{"compound": "W6AlGe", "space_group": "Pm-3", "method": "r2SCAN", "density of electronic states g(E) within roughly 0.2 eV on either side of the Fermi level [states/eV per atom]": 0.417}